Computed values

Crystal, Symmetry, Case, Method, E_onset (α = 10 μm⁻¹) [eV], Optical reflectivity at a wavelength of 589 nm [%], 589 nm refractive index, Im(ñ) at 589 nm, 193 nm refractive index, Im(ñ) at 193 nm
triclinic Ga₂S₂SeTeZn, P1, uniaxial strain ε = +1.6% along [001], GGA-PBEsol, 2.293, 31.00, 3.495, 0.237, 1.816, 2.251
trigonal Be₇HgS₅Se₃, P3m1, -, vdW-DF2, 3.847, 20.42, 2.647, 0.060, 3.620, 2.061